First-principles data

Within DFT-HSE06, Cs2Pd3S4 [No. 69] is found to have a computed band gap of 2.36 eV.

CaCu3O4 [Cmmm] was studied in DFT-HSE06, where its computed band gap equals 2.90 eV.

Within DFT-r2SCAN, TlCu2InTe4 [No. 82] is found to have a computed band gap of 0.00 eV.

Within DFT-HSE06, Li4Mn2AgAs3 [Imm2] is found to have a computed band gap of 1.20 eV.